Computed values

Ga3Hf2 (010) surface [Fdd2, #43], top layer Hf, then Ga | r2SCAN | workfunction: 3.30 eV
Cr4InAuS8 (311) surface [F-43m, #216], top layer a half-occupied layer of S, then Cr, 2 S, S, S and Au, from the bulk band edges | HSE06 | ionization energy: 6.34 eV